Computed values

With r²SCAN+rVV10, we obtain for the reaction OMe* → H2C=O* + H* (ligand's decomposition on a metal; following MeOH → OMe* + H) on Ir(111) clean surface (1.02 nm² surface cell) a Bader charge of the reacting C atom at the transition state of 0.87 e, a Bader charge of the reacting O atom at the transition state of -1.11 e and a Bader charge of the reacting H atom at the transition state of -0.11 e.
With r²SCAN+rVV10, we obtain for the reaction H2(g) + C2H5* → H* + C2H6(g) (exchange with a surface group; the molecule's H atom bonds to the surface group's C atom, and the rest of the molecule stays on the surface) at a surface Al atom on H-precovered AlN(0001), reaction site excepted (three-quarters of the surface atoms H-terminated, an adjacent Al among them, A = 1.00 nm² per cell) a Bader charge of the reacting C atom at the transition state of -0.72 e.